Simulation summary

crystal & symmetry & system & theory & remark & result \\
\hline
PbPtWO6 & P312 & - & LDA & - & reciprocal of the direction-averaged inverse hole effective mass 0.675 m₀; Hill shear modulus 41.30 GPa; Young's modulus (Voigt–Reuss–Hill average) 110.1 GPa; C$_{11}$ 217.8 GPa; C$_{12}$ 127.9 GPa \\
Zn$_{4}$Hg$_{2}$Se$_{4}$TeS & Cm, monoclinic & - & HSE06 & - & E$_{f}$ -0.61 eV/atom \\
Lu$_{3}$GeSe$_{2}$ & Immm, orthorhombic & - & PBEsol & without LO-TO splitting & maximum zone-center phonon frequency (no LO-TO splitting) 211 cm^-1 \\
Ba$_{2}$Au & P-3m1, trigonal & sheared by +1.5% between the [11-20] and [0001] axes & r2SCAN & - & density of states within about 0.2 eV of the Fermi energy 0.828 states/eV per atom; avg. Fermi velocity v$_{F}$ 4.285 10⁵ m/s; total energy per atom referenced to zero strain 0.139 meV per atom; shear stress component 0.061 GPa \\
GaAl$_{3}$N$_{3}$As & Pm, monoclinic & under uniaxial strain of +0.8% in the [100] direction & r2SCAN & - & lowest optical-branch frequency at the BZ center (negative for an imaginary mode) 95.94 cm^-1 \\
CoNiAl2 & P4/mmm & - & OFR2 & - & V/N 11.5 Å^3/atom \\
RbIrS$_{2}$ & P-3m1, trigonal & cell parameters taken from KIrS$_{2}$ & LDA (VWN) & - & calculated minimum vertical band gap 1.319 eV \\
Sb$_{3}$Te$_{2}$ & R-3m, rhombohedral & - & RPA@r²SCAN & - & E$_{f}$ -0.02 eV/atom \\
Nb$_{3}$Ru & Fm-3m, cubic & - & RPA@r²SCAN & - & E$_{f}$ -0.22 eV/atom \\
Mg2AsP7 & P1 & +2% biaxial strain in the (001) plane & r2SCAN & - & V/N 20.8 Å^3/atom \\
Ta2W3Mo & Amm2 & - & PBEsol & - & density of states within about 0.4 eV of the Fermi energy 0.459 states/eV per atom; Hill shear modulus 123.3 GPa; Young's modulus (Voigt–Reuss–Hill average) 322.2 GPa; Γ-point frequency of the computational cell's topmost phonon branch 239.0 cm^-1; formation energy referenced to the Cmmm phases of W$_{5}$Mo and Ta$_{5}$Mo -92.36 meV per atom; Poisson's ratio (Voigt–Reuss–Hill average) 0.306 \\
Pb$_{2}$Hg$_{2}$ZnS$_{5}$ & I-4m2, tetragonal & - & WC & - & E$_{f}$ -0.34 eV/atom \\
NbW$_{2}$S$_{4}$Te$_{2}$ & Cm, monoclinic & at 3 GPa & r²SCAN+D3(BJ) & without LO-TO splitting & maximum zone-center phonon frequency (no LO-TO splitting) 404 cm^-1 \\
Zr3PtSe8 & P-3m1 & - & r²SCAN+D3(BJ) & - & calculated density 6.236 g/cc; mean nearest-neighbour (NN) spacing 2.643 angstrom; cell parameter a 3.762 angstrom; c 23.91 angstrom; average of the 6 shortest interatomic distances from the Zr site 2.685 angstrom \\
TaPd$_{2}$Pt & P4/mmm, tetragonal & - & revTPSS & - & E$_{f}$ -0.42 eV/atom \\
CaZnGe & P6$_{3}$/mmc, hexagonal & - & LDA & - & E$_{f}$ -0.59 eV/atom \\